First-principles data

Fe2Rh8PtAuGa4 (I4/mmm) by PBEsol -> excess enthalpy over a mechanical mixture of P4/mmm FeRh$_{4}$AuGa$_{2}$ and P4/mmm FeRh$_{4}$PtGa$_{2}$ 1.966 meV atom⁻¹, ν (Hill average) 0.353, longitudinal wave speed c$_{L}$ in a polycrystal 5.149 km s⁻¹, speed of sound (shear waves, polycrystal) 2.456 km s⁻¹, θ$_{D}$^el 343.7 K